Simulation summary

crystal, symmetry, method, remark, result
InLaPt2Al2, P-3m1, rev-vdW-DF2, -, bulk modulus 105 GPa
NbPt2Cu, P4/mmm, LDA, doubtful: it includes the strain energy of another functional's geometry, formation energy -0.27 eV per atom